DFT results

compound, symmetry, case, method, calculated band gap [eV]
Ag1 Co1, "R-3m, no. 166", spin-unpolarized, HSE06, 0.0